First-principles data

crystal, space group, system, functional, remark, result
Al3Ta, I4/mmm, "antisite disorder, D022 structure, long-range order parameter 0.75, where 1 is ordered and 0 random, atoms at rest, averaged over directions", r2SCAN + Kubo-Greenwood on PBEsol geometries, "not checked against measurements; may be somewhat high, as the method gives the perfect crystal a resistivity too; the host has few or slow carriers, so it may be off severalfold; spin-orbit coupling, which is left out, would probably raise it", residual resistivity ρ0 219 micro-ohm cm
NiAl, Pm-3m, "randomly placed interstitial N atoms, 2.8 per 100 lattice sites, atoms at rest, averaged over directions", LDA + Kubo-Greenwood on PBEsol geometries, not checked against measurements, residual resistivity ρ0 39.0 micro-ohm cm; residual electrical resistivity normalized by defect concentration 14 μΩ cm per % of sites
nickel monosilicide, No. 62, "randomly located nickel vacancy defects (V_Ni), mean over directions with stationary atoms, defect-to-lattice-site ratio 6.2:100, or 12% of the nickel positions", LDA + Kubo-Greenwood on PBEsol geometries, "not checked against measurements; a cell changed shape, which a film might not allow", residual resistivity ρ0 56.5 micro-ohm cm; residual electrical resistivity normalized by defect concentration 9.0 μΩ cm per % of sites
Al4Ca, I4/mmm, "randomly placed Al atoms on Ca sites, 6.0 per 100 lattice sites, or 30% of the Ca sites, atoms at rest, averaged over directions", LDA + Kubo-Greenwood on PBEsol geometries, "not checked against measurements; the lattice partly rebuilt itself on relaxing; a cell changed shape, which a film might not allow", residual resistivity ρ0 59.3 micro-ohm cm; residual electrical resistivity normalized by defect concentration 9.9 μΩ cm per % of sites
rhodium aluminide, No. 221, "randomly distributed H interstitials, c = 6.1/100 per lattice site, no phonons, direction-averaged", r2SCAN + Kubo-Greenwood on PBEsol geometries, not checked against measurements, residual resistivity ρ0 26.2 micro-ohm cm; residual electrical resistivity normalized by defect concentration 4.3 μΩ cm per % of sites
ruthenium monoaluminide, No. 221, "anti-site disordering, LRO parameter 0.51, ordered = 1, random = 0, no phonons, orientation-averaged", r2SCAN + Kubo-Greenwood on PBEsol geometries, "not checked against measurements; run without spin, though such a defect may be magnetic", residual resistivity ρ0 239 micro-ohm cm
tungsten silicide, No. 139, "randomly located silicon vacancy defects (V_Si), mean over directions with stationary atoms, defect-to-lattice-site ratio 3.2:100, or 5% of the silicon positions", r2SCAN + Kubo-Greenwood on PBEsol geometries, "not checked against measurements; the host has few or slow carriers, so it may be off severalfold", residual resistivity ρ0 103 micro-ohm cm; residual electrical resistivity normalized by defect concentration 32 μΩ cm per % of sites
ZrSi2, Cmcm, "randomly placed interstitial O atoms, 11.8 per 100 lattice sites, atoms at rest, averaged over directions", r2SCAN + Kubo-Greenwood on PBEsol geometries, not checked against measurements, residual resistivity ρ0 162 micro-ohm cm; residual electrical resistivity normalized by defect concentration 14 μΩ cm per % of sites
cobalt disilicide, No. 225, "random substitution of silicon by germanium, mean over directions with stationary atoms, defect-to-lattice-site ratio 12.1:100, or 18% of the silicon positions", LDA + Kubo-Greenwood on PBEsol geometries, "not checked against measurements; the extrapolation to zero broadening is over 20% unsure; may be somewhat high, as the method gives the perfect crystal a resistivity too", residual resistivity ρ0 2.6 micro-ohm cm; residual electrical resistivity normalized by defect concentration 0.22 μΩ cm per % of sites
scandium trialuminide, No. 221, "random substitution of scandium by aluminum, mean over directions with stationary atoms, defect-to-lattice-site ratio 12.0:100, or 48% of the scandium positions", LDA + Kubo-Greenwood on PBEsol geometries, not checked against measurements, residual resistivity ρ0 43.6 micro-ohm cm; residual electrical resistivity normalized by defect concentration 3.6 μΩ cm per % of sites
Ni5Al3, Cmmm, "antisite disorder, long-range order parameter 0.76, where 1 is ordered and 0 random, atoms at rest, averaged over directions", PBEsol + Kubo-Greenwood, "not checked against measurements; a cell changed shape, which a film might not allow", residual resistivity ρ0 79.3 micro-ohm cm
Ir, Fm-3m, "randomly placed interstitial C atoms, 2.9 per 100 lattice sites, atoms at rest, averaged over directions", PBEsol + Kubo-Greenwood, "not checked against measurements; spin-orbit coupling, which is left out, would probably raise it", residual resistivity ρ0 6.3 micro-ohm cm; residual electrical resistivity normalized by defect concentration 2.2 μΩ cm per % of sites